Computed values

## monoclinic HfO2 [P21/c], Si on Hf's site next to interstitial O, charge +1, spin 1/2, about C1 symmetry, nucleus: O with 4 Hf at 2.12 to 2.24 Å, 3.58 Å from the atom with the most spin
HSE06 results
¹⁷O HFC principal value Aii (lowest in magnitude): -1.59 MHz
¹⁷O HFC principal value Aii (second largest in magnitude): -1.64 MHz
largest-magnitude principal value of the ¹⁷O hyperfine tensor: -11.1 MHz
core contribution to the ¹⁷O Fermi contact term: 2.46 MHz

## InGaZnO4 [P2/m, No. 10], Ga-Zn pair (Ga_Zn–Zn_Ga), Ga and Zn ordered in rows, charge +1, spin 1/2, about C1 symmetry, nucleus: O with 1 Ga at 1.95 Å and 2 Zn at 2.04 to 2.07 Å, with the most spin
HSE06 results
¹⁷O HFC principal value Aii (lowest in magnitude): 63.4 MHz
¹⁷O HFC principal value Aii (second largest in magnitude): 63.7 MHz
largest-magnitude principal value of the ¹⁷O hyperfine tensor: -282 MHz
core contribution to the ¹⁷O Fermi contact term: 99.2 MHz

## quartz (SiO2) [P3221, No. 154], interstitial C (C_i), charge -1, spin 1/2, about C1 symmetry, nucleus: O with 2 Si at 1.60 to 1.63 Å, 2.83 Å from the atom with the most spin
HSE06 results
¹⁷O HFC principal value Aii (lowest in magnitude): -8.81 MHz
¹⁷O HFC principal value Aii (second largest in magnitude): -8.91 MHz
largest-magnitude principal value of the ¹⁷O hyperfine tensor: -14.7 MHz
core contribution to the ¹⁷O Fermi contact term: 1.20 MHz

## ZnO, Li-vacancy pair (Li_Zn–V_Zn), charge -2, spin 1/2, about C1 symmetry, nucleus: O with 4 Zn at 1.97 to 1.99 Å, 3.01 Å from the atom with the most spin
HSE06 results
¹⁷O HFC principal value Aii (lowest in magnitude): 0.09 MHz
¹⁷O HFC principal value Aii (second largest in magnitude): 0.15 MHz
largest-magnitude principal value of the ¹⁷O hyperfine tensor: -11.3 MHz
core contribution to the ¹⁷O Fermi contact term: 3.02 MHz